formula	system	method	remark	core-level Ir 4f7/2 binding-energy shift (relative to Ir bonded to 6 O in gaseous Ir(acac)3) [eV]
gaseous (1,3-cyclohexadiene)(methylcyclopentadienyl)iridium (Ir(MeCp)(chd))	Ir atom (bonded to 9 C), isolated gas-phase molecule	PBEsol ΔSCF on r2SCAN+rVV10 geometries	its lab check passed, but lacked some of these elements; less sure for a transition metal in a compound	-0.55